Compound	Case	Functional	Shortest bond length Si-Si [Å]	Longest bond length Si-Si [Å]	Bond length Si-P (to the adsorbate) [Å]
clean Si(100)-p(2×2) surface with asymmetric dimers	surface Si atom (bonded to 3 Si, and to P of the adsorbate; 0.5 Å below the adsorbate-free surface's top heavy atom) beside intact adsorbed PH3, coverage 0.85 per nm²	r2SCAN+rVV10	2.36	2.43	2.29